β-silicon carbide, Cr_Si center, 3C polytype, charge +1, spin 1/2, about D2d symmetry, nucleus: C with 4 Si at 1.88 to 1.90 Å, 4.74 Å from the atom with the most spin, mean of 4 alike by DFT-HSE06 -> ¹³C hyperfine A-tensor eigenvalue closest to zero -0.69 MHz, intermediate-magnitude principal value of the ¹³C hyperfine tensor -0.80 MHz, largest-magnitude principal value of the ¹³C hyperfine tensor -2.18 MHz, core-polarization correction to the ¹³C Fermi-contact hyperfine coupling 0.79 MHz
cubic diamond (carbon), Co_C center, charge 0, spin 1/2, about C2v symmetry, nucleus: C with 4 C at 1.52 to 1.55 Å, 3.91 Å from the atom with the most spin, mean of 2 alike by DFT-HSE06 -> ¹³C hyperfine A-tensor eigenvalue closest to zero 20.8 MHz, intermediate-magnitude principal value of the ¹³C hyperfine tensor 21.0 MHz, largest-magnitude principal value of the ¹³C hyperfine tensor 29.4 MHz, core-polarization correction to the ¹³C Fermi-contact hyperfine coupling -2.46 MHz